Calculated properties

Within r²SCAN+rVV10, the etch step (*O)Si(CH3)3 + HF(g) + MeOH(g) → (*O)SiF(CH3)2 + CH3OH(g) + CH4(g) (HF replacing CH3, with MeOH as the proton's relay) on trimethylsilylated α-cristobalite SiO$_2$(101) with 2.4 OSiMe3 and 2.4 OH per nm² (1.63 nm^2 surface supercell) (remark: not checked against measurements; a better way to the gas may need less) is found to have an energy required to desorb both product molecules into the gas phase of 0.95 eV.